DFT results

Task: estimate the r²SCAN+rVV10 result for Hg3H2As2O8 (space group C2/c).
Answer: elastic constant (C11) 56.2 GPa, elastic constant (C12) 27.4 GPa, elastic constant (C13) 50.9 GPa, elastic constant (C22) 50.0 GPa, elastic constant (C23) 40.1 GPa and elastic constant (C33) 225 GPa

Q: What does r2SCAN give for the Sc-Ti-In compound ScTi5In6 (space group Immm)?
A: The resistivity times mean free path along worst axis is 51.3 ×10⁻¹⁶ Ω m².

Q: What does r2SCAN give for NiPu2O8 (space group C2/m)?
A: The electron effective mass is 2.00 m_e.

Task: estimate the r²SCAN+rVV10 result for thallium calcium copper chloride (TlCaCuCl4) (space group P2_1/m).
Answer: electrons per atom (filled shells, Tl 6s) 2.0, band centre from the valence band top (filled shells, Tl 6s) -4.60 eV, electrons per atom (filled shells, Tl 6p) 0.7, electrons per atom (filled shells, Cu 3d) 9.8, band centre from the valence band top (filled shells, Cu 3d) -0.70 eV and electrons per atom (filled shells, Cl 3p) 5.6

Q: What does HSE06 give for C4H5N3I2 (space group P-1)?
A: The calculated least direct gap is 4.61 eV, the calculated band gap with spin-orbit coupling is 4.53 eV and the calculated least direct gap with spin-orbit coupling is 4.55 eV.

Task: estimate the r2SCAN result for the Sc-Ru-In compound Sc2RuIn (space group P4/mmm).
Answer: field gradient Vzz (Sc) 1.02 ×10²¹ V/m², field gradient's asymmetry (Sc) 0.00, quadrupole coupling size (Sc) 5.44 MHz, highest NQR line (Sc) 1.17 MHz, field gradient Vzz (Ru) 6.14 ×10²¹ V/m² and field gradient's asymmetry (Ru) 0.00

Task: estimate the r²SCAN with spin–orbit coupling result for Ba(SeH)F (space group Amm2).
Answer: valence spin splitting 0.00 meV, valence spin splitting coefficient α 0.05 eV Å, conduction spin splitting 0.00 meV and conduction spin splitting coefficient α 0.17 eV Å

Task: estimate the HSE06 result for rubidium calcium ruthenium oxide (RbCaRu2O8) (space group P-3m1).
Answer: calculated band gap 0.00 eV